{"formula": "Pd2 S1 Se1 Te2", "sg": "No. 6", "xc": "GGA-PBEsol", "energy of formation [eV per atom]": -0.34}
{"formula": "fergusonite LuNbO4", "sg": "C2/c", "xc": "r²SCAN+D3(BJ)", "remark": "doubtful: it includes the strain energy of another functional's geometry", "energy of formation [eV per atom]": -3.46}